Calculated properties

* β-Si3N4(0001) functionalized with NH2 at 6.0/nm² and NH at 6.0/nm², band of the scissor of NH2 bonded to Si (4 modes per cell) at the reacting site before the step N-H* + SiMe3(NMe2) → N-SiMe2(NMe2)* + CH4, supercell cross-section 1.5 nm²: r2SCAN+rVV10 (remark: such values missed their lab check in r2SCAN+rVV10) harmonic wavenumber of the band's lowest mode 1524 cm-1, harmonic wavenumber of the band's highest mode 1532 cm-1, harmonic wavenumber (as seen by a field normal to the surface) 1532 cm-1, harmonic wavenumber (as seen by a field parallel to the surface) 1526 cm-1
* (110) face of silicon with one hydrogen atom chemisorbed on each outermost atom, band of the bend of SiH bonded to three Si (4 modes per cell) at the reacting site after the step Si-H* + SiMe3(NMe2) → Si-SiMe3* + HNMe2, supercell cross-section 1.3 nm²: r2SCAN+rVV10 (remark: the product may have lower forms) harmonic wavenumber of the band's lowest mode 599 cm-1, harmonic wavenumber of the band's highest mode 660 cm-1
* alpha-cristobalite SiO2 (101) surface carrying 4.9 × 10¹⁴ single silanols/cm², band of the symmetric C-H stretch of CH3 bonded to N (4 modes per cell) at the reacting site after the step O-H* + HfCp(NMe2)3 → O-Hf(C5H5)(NMe2)2* + HNMe2, supercell cross-section 1.6 nm²: r2SCAN+rVV10 (remark: such values missed their lab check in r2SCAN+rVV10; the product may have lower forms) harmonic wavenumber of the band's lowest mode 2945 cm-1, harmonic wavenumber of the band's highest mode 2952 cm-1
* hydroxylated α-Al2O3(0001) surface with 15.3 bridging OH groups per nm², band of the bend of OH bonded to two Al (mixed with the bend of OH bonded to two Al and Mo; the 2nd highest in wavenumber of 4 such; 2 modes per cell) at the reacting site after the step O-H* + MoOCl4 → O-MoOCl3* + HCl, supercell cross-section 1.4 nm²: r2SCAN+rVV10 (remark: such values missed their lab check in r2SCAN+rVV10; the product may have lower forms) harmonic wavenumber of the band's lowest mode 929 cm-1, harmonic wavenumber of the band's highest mode 933 cm-1
* hydroxylated (-111) face of monoclinic-phase HfO2 with singly coordinated OH at 2.3 nm⁻² and bridging OH at 2.3 nm⁻², band of the antisymmetric C-H stretch of CH3 bonded to C (2 modes per cell) at the reacting site after the step OH* + EtSH → SEt* + H2O, supercell cross-section 1.3 nm²: r2SCAN+rVV10 (remark: such values missed their lab check in r2SCAN+rVV10; the product may have lower forms) harmonic wavenumber of the band's lowest mode 3080 cm-1, harmonic wavenumber of the band's highest mode 3085 cm-1